* Ag1 Mg2 Sr1 (space group Cmcm, No. 63): r²SCAN length of lattice vector a 4.470 Å, unit-cell parameter b 11.36 Å, lattice parameter c 8.509 Å, ρ_calc 3.754 g/cm^3, mean NN distance 2.962 Å, smallest interatomic separation 2.881 Å
* L21 HfNi2Sn(110) surface, 6.6 Å film: HSE06 (remark: doubtful: it includes the strain energy of another functional's geometry) surface energy σ 1.74 J m⁻²
* Sc2 Se3 (space group R-3c, No. 167): r²SCAN V/N 24.4 Å3/atom
* In4AlAs4Sb (space group I-4m2): HSE06 calculated widest band gap in the vicinity of the Fermi level 0.482 eV, calculated occupied-unoccupied gap 0.482 eV
* MgLa2YO (space group P4/mmm), N substituting for O, 1 in 6: GGA-PBEsol substitutional energy 2.70 eV
* Cu3 Sb4 Y3 (space group I-43d, No. 220), bismuth atom occupying an antimony lattice site, 1 in 16: r2SCAN+SOC (remark: doubtful: it includes the strain energy of another functional's geometry) substitutional energy 0.67 eV
* Ba3 Ge16 Ir4 (space group Fmmm, No. 69), neutral germanium monovacancy (site 4 of 4), 46-atom cell: r2SCAN+D3(BJ) density of electronic states g(E) within roughly 0.4 eV on either side of the Fermi level 0.414 states/eV per atom
* Sr4PSbI2 (space group P2/m), Sn substituting for Sb, 1 in 4: r²SCAN total spin magnetic moment of the cell 1 μB, largest local magnetic moment (spin contribution) 0.400 μB